MgCd$_2$HgTe$_4$ [P3m1], neutral Mg-site vacancy (V$_{Mg}$), 32-atom cell, from the pure elements by r2SCAN+D3(BJ) (remark: doubtful: it includes the strain energy of another functional's geometry) -> formation enthalpy 4.02 eV
Cr$_3$MnGa$_2$ [P4mm], neutral Ga antisite on the Mn site (Ga$_{Mn}$), 24-atom cell, from the pure elements by DFT (r2SCAN) (remark: doubtful: the cells may be in different spin or electronic states, so their differences needn't come from the stated change) -> formation enthalpy -1.46 eV
Y$_2$H$_2$BrI$_3$ [P3m1], neutral H-site vacancy (V$_{H}$) (site 1 of 2), 32-atom cell, from the pure elements by vdW-DF-cx -> formation enthalpy 1.28 eV
Ca$_2$Rh$_3$NiGa$_4$ [P-4m2], neutral Ca self-interstitial (Ca$_{i}$), 30-atom cell, from the pure elements by hybrid DFT (HSE06) (remark: doubtful: it includes the strain energy of another functional's geometry) -> formation enthalpy 3.32 eV
GaPO$_2$S$_2$ [P1], neutral P antisite on the Ga site (P$_{Ga}$), 36-atom cell, from the pure elements by MACE-MPA-0 (machine-learned potential) -> formation enthalpy 2.42 eV
Hf12Al3Sn [P4/mmm], neutral Hf vacancy (site 4 of 5), 32-atom cell, from the pure elements by PET-OMat-S (machine-learned potential) -> formation enthalpy 2.14 eV
In$_5$Al$_2$P$_4$Sb$_3$ [Cm], neutral In-site vacancy (V$_{In}$) (site 1 of 5), 42-atom cell, from the pure elements by hybrid DFT (HSE06) (remark: doubtful: it includes the strain energy of another functional's geometry) -> formation enthalpy 2.19 eV
ScAgZn$_2$ [Fm-3m], neutral Sc antisite on the Ag site (Sc$_{Ag}$), 32-atom cell, from the pure elements by DFT (r2SCAN) -> formation enthalpy 0.02 eV